Simulation summary

r2SCAN+rVV10 run on trigonal CsYCdI₆ (P312) finished: average partial charge on cesium by Bader partitioning = 0.85 e, average partial charge on yttrium by Bader partitioning = 1.99 e, average partial charge on cadmium by Bader partitioning = 0.93 e, average partial charge on iodine by Bader partitioning = -0.63 e